DFT results

crystal, space group, case, method, remark, d(Er–Si) for the 3rd–4th closest Si atoms among the neighbours of Er and of its original site [Å], Er–Si stretching force constant for the 3rd to 4th nearest Si among the neighbors of Er and of its initial site [eV/Å²]
4H-SiC, P63mc, "Er on C's site, 4H polytype, quasi-cubic (k) C site, charge +2, 1 unpaired electron, Er relaxed off the site", DFT (PBEsol), "from a small supercell, whose images affect the defect strongly", 2.66, 7.5